Calculated properties

* Ba$_{3}$O$_{2}$P$_{2}$S$_{6}$ (space group P$\bar{3}$m1): TPSSh calculated band gap 3.0 eV
* As$_{4}$Te$_{5}$ (space group P2$_{1}$/m), P = 0.5 GPa: B3LYP calculated band gap 1.7 eV
* Hf-Ti-In compound Hf$_{3}$Ti$_{2}$In$_{3}$ (space group Immm), shear strain of +1.2% between the [001] and [100] directions: HSEsol+SOC calculated band gap 0.0 eV
* tetragonal scheelite BVO, biaxial ε$_{∥}$ = +1.6%, (001) plane: WC calculated band gap 2.3 eV